Cr4RuRh intermetallic (space group F-43m, cubic) was studied in DFT (r2SCAN), where its largest sphere-integrated spin magnetisation equals 0.25 Bohr magnetons, its mean spin splitting ⟨ΔEs⟩ of the filled bands (topmost 1 eV) equals 0.085 eV, its average spin splitting within 1 eV above the conduction band minimum equals 0.049 eV, its max. current spin polarization P_max equals 10 % and its ΔE (lowest non-altermagnetic order minus lowest altermagnetic order) equals 0.0 meV per magnetic atom.
Li3MnSiO4(CO3) (space group P2_1/m, monoclinic) was studied in r2SCAN+U, where its largest sphere-integrated spin magnetisation equals 3.32 Bohr magnetons.